compound & symmetry & system & functional & result \\
\hline
VPd$_3$Ni$_2$SiGe$_2$ & Pm & under biaxial strain of -1.2% in the (001) plane & DFT (PBEsol) & cell parameter a 6.071 Å; cell parameter along the b axis 3.528 Å; lattice parameter c 6.360 Å; crystallographic density D$_x$ 9.072 g/cm3; mean nearest-neighbour distance 2.382 Å; smallest first-neighbour distance of palladium 2.466 Å \\
In$_3$Al$_2$BN$_6$ & P31m & +0.5% axial strain in the [0001] direction & DFT (PBE) & cell parameter a 5.617 Å; lattice parameter c 5.416 Å; crystallographic density D$_x$ 5.534 g/cm3; mean nearest-neighbour distance 1.832 Å; smallest first-neighbour distance of aluminum 1.852 Å; maximum first-shell Al–neighbour separation r$_{max}$ 2.055 Å \\
ordered Sr$_{0.5}$Ca$_{0.5}$TiO$_3$ & Cmcm & under biaxial strain of -1% in the (001) plane & DFT (PBE) & cell parameter a 7.709 Å; cell parameter along the b axis 7.720 Å; lattice parameter c 7.872 Å; crystallographic density D$_x$ 4.529 g/cm3; mean nearest-neighbour distance 2.071 Å; smallest first-neighbour distance of oxygen 1.946 Å \\
MoReS2Se2 & P-6m2 & +0.5% biaxial strain in the (0001) plane & r2SCAN+D3(BJ) & cell parameter a 3.212 Å; lattice parameter c 12.63 Å; crystallographic density D$_x$ 7.418 g/cm3; mean nearest-neighbour distance 2.465 Å; smallest first-neighbour distance of sulfur 2.413 Å; maximum first-shell S–neighbour separation r$_{max}$ 2.413 Å \\